Simulation summary

r2SCAN gives monoclinic Sr2PtTiO6 (space group P21/c) a magnetic moment of 0.00 Bohr magnetons per atom. r2SCAN+rVV10 gives trigonal PbPtI6 (space group P-31c) a magnetic moment of 0.00 Bohr magnetons per atom. r2SCAN predicts that rhombohedral Ba4TcO6 (space group R-3c) has a magnetic moment of 0.00 Bohr magnetons per atom. HSE06 predicts that CuMn15Se15At (space group Cm) has a magnetic moment of 0.00 Bohr magnetons per atom. r2SCAN predicts that GaIrO3 (space group R-3) has a magnetic moment of 0.00 Bohr magnetons per atom. r2SCAN gives KZnH3 (space group P212121) a magnetic moment of 0.00 Bohr magnetons per atom. r2SCAN+U predicts that cubic MnSc2O4 (space group Fd-3m) has a magnetic moment of 0.00 Bohr magnetons per atom. HSE06 predicts that AgGaOS (space group P21/c) has a magnetic moment of 0.00 Bohr magnetons per atom. r2SCAN predicts that CoZn2Ga (space group Cmmm) has a magnetic moment of 0.15 Bohr magnetons per atom. HSE06 predicts that monoclinic Ac2Te3O12 (space group C2/c) has a magnetic moment of 0.00 Bohr magnetons per atom. r2SCAN gives Nb5Si2S4 (space group I4/mcm) a magnetic moment of 0.00 Bohr magnetons per atom. r2SCAN gives hexagonal CaY3CuAu3GaSi3 (space group P63/mmc) a magnetic moment of 0.00 Bohr magnetons per atom. r2SCAN+rVV10 predicts that PdSe (space group P42/mmc) has a magnetic moment of 0.00 Bohr magnetons per atom. r2SCAN gives trigonal CuMg30InV16O72 (space group P3) a magnetic moment of 0.00 Bohr magnetons per atom. r2SCAN predicts that Nb11RuSi24 (space group C2) has a magnetic moment of 0.00 Bohr magnetons per atom. r2SCAN gives Li2ThGe2 (space group P4/nmm) a magnetic moment of 0.00 Bohr magnetons per atom. HSE06 predicts that Cr8PaSn7GeAs7O48 (space group Cmm2) (remark: the magnetic order is undecided) has a magnetic moment of 0.08 Bohr magnetons per atom. r2SCAN gives Ni4Cu7Ga (space group P63) (remark: the magnetic order is undecided) a magnetic moment of 0.09 Bohr magnetons per atom. r2SCAN gives orthorhombic TiTa2O7 (space group Ima2) a magnetic moment of 0.00 Bohr magnetons per atom. r2SCAN gives Zr3SnC2 (space group P63/mmc) a magnetic moment of 0.00 Bohr magnetons per atom. r2SCAN+rVV10 gives rhombohedral MgGeS2 (space group R-3m) a magnetic moment of 0.00 Bohr magnetons per atom. r2SCAN gives hexagonal Ni7B3 (space group P63mc) a magnetic moment of 0.00 Bohr magnetons per atom. r2SCAN gives SrPd2As2 (space group P4/mmm) a magnetic moment of 0.00 Bohr magnetons per atom. r2SCAN+U+rVV10 predicts that cubic Ni2SnO4 (space group Fd-3m) has a magnetic moment of 0.00 Bohr magnetons per atom. r2SCAN gives Ba3SrCu8Te8 (space group Pm) a magnetic moment of 0.00 Bohr magnetons per atom. r2SCAN+rVV10 gives triclinic MoAs23Te12Se24 (space group P1) (remark: the magnetic order is undecided) a magnetic moment of 0.05 Bohr magnetons per atom. r2SCAN gives Ta2V4O9 (space group P-3c1) a magnetic moment of 0.00 Bohr magnetons per atom. r2SCAN predicts that tetragonal TiNi5Pb2 (space group I4/mmm) has a magnetic moment of 0.00 Bohr magnetons per atom. r2SCAN gives tetragonal BaRh4Si3 (space group P4/mmm) a magnetic moment of 0.00 Bohr magnetons per atom. HSE06+D3 predicts that W4(N2H)(N3)23 (space group P1) has a magnetic moment of 0.00 Bohr magnetons per atom. r2SCAN gives tetragonal Cu2Cd5InS8 (space group P-42m) (remark: the magnetic order is undecided) a magnetic moment of 0.00 Bohr magnetons per atom. HSE06 gives monoclinic Cu2Al4S7 (space group C2) a magnetic moment of 0.00 Bohr magnetons per atom.